Computed values

Q: What does DFT-PBEsol give for ordered Sn0.2Si0.8C (P3m1)?
A: The enthalpy of formation is 0.04 eV atom⁻¹.

Task: estimate the DFT-PBEsol result for gold bismuth antimonide (AuBi2Sb2) (Aea2).
Answer: theoretical energy gap 0.00 eV

Q: What does DFT (r2SCAN) give for HfWCSi (R3m)?
A: The enthalpy of formation is -0.32 eV atom⁻¹.

Task: estimate the DFT-PBE result for Cr3Ni2CGe3 (P6_3/mcm).
Answer: mean atomic volume 11.8 Å^3/atom